Within HSE06-D3//r²SCAN+rVV10, AlCl3 on a Ge(100)-(2×1) slab whose dimers each hold one OH and one H, with all OH on the same side of the row (molecularly adsorbed at 0.78 per nm²) (remark: not checked against measurements) is found to have an adsorption energy (against half a free Al2Cl6 molecule) of -1.71 eV. Within r²SCAN+rVV10, AlCl3 on β-Si3N4(0001) with surface coverages of 6.0 NH2/nm² and 6.0 NH/nm² (molecularly adsorbed at 0.67 per nm²) (remark: not checked against measurements) is found to have an adsorption energy (against half a free Al2Cl6 molecule) of -1.68 eV. Within r²SCAN+rVV10, the reaction As2(g) → As2* (adsorption of a growth species) on clean GaAs(111)B-2×2 (1.66 nm² cell) (remark: not checked against measurements; a bond of the slab itself opens) is found to have an adsorption energy (negative if bound) of -1.12 eV. AlMe3 adsorbed on α-quartz SiO2(0001) with 9.7 F per nm² (molecularly adsorbed at 0.70 per nm²) was studied in HSE06-D3//r²SCAN+rVV10 (remark: not checked against measurements; at best metastable, as a reacted form is lower in r2SCAN+rVV10), where its adsorption energy (against half a free Al2Me6 molecule) equals 0.06 eV.